DFT results

compound & space group & functional & remark & ΔE$_{mix}$ vs. Pm$\bar{3}$m BaZrO$_3$ and Pm$\bar{3}$m CaZrO$_3$ [meV per atom] \\
\hline
BaCaZr2O6 & Fm-3m & DFT (PBEsol) & doubtful: the cell and its end members may not have kept one structure & 6.353 \\